Calculations on the reaction Ta-O + H2 → Ta-H + H-O of one molecule with one Ta-O bond in amorphous Ta2O5 (at one 1.92 Å bond picked for a low transition state, with the attacked Ta bonded to 5 O, and the leaving O to 2 Ta at an angle of 132° to the bond, at the transition state) with r²SCAN+rVV10 (remark: a learned potential made the glass; reducing the cations instead may be far more favourable; the attacked bond doesn't fully break) yield a Bader atomic charge Q of the attacked tantalum centre of 2.89 e, a partial charge (Bader) on the leaving O of -1.19 e, a Bader charge on the attacking H atom of the molecule of -0.33 e and a Bader charge on the transferred H atom of 0.42 e. Calculations on the reaction Ta-N + H2O → Ta-OH + H-N of one molecule with one Ta-N bond in Ta3N5 in the amorphous state (product structure, from one representative bond of length 2.17 Å between the attacked Ta (bound to 7 N) and the departing N (bound to 3 Ta, at 98° and 100° to the bond)) with r²SCAN+rVV10 (remark: a learned potential made the glass; other bonds change too; the molecule falls apart with no barrier; the attacked bond doesn't fully break) yield a Bader atomic charge Q of the attacked tantalum centre of 2.66 e, a partial charge (Bader) on the leaving N of -1.47 e, a partial charge (Bader) on the molecule's O of -1.30 e and a Bader charge on the transferred H atom of 0.42 e.